Compound & Space group & Case & Functional & Mean outward NN displacement Δr around the defect [angstrom] & Largest atomic shift in the host crystal [angstrom] \\
\hline
Pt₁₀AuAlP₂ & Pmmm & Au_Pt⁰ center (11-fold site), 28-atom host supercell & PBE & 0.034 & 0.107 \\